Simulation summary

Calculations on the (001) surface of scheelite-type PbWO4 (I41/a) (9.0 Å film) with r2SCAN meta-GGA yield an ionization potential of 7.32 eV.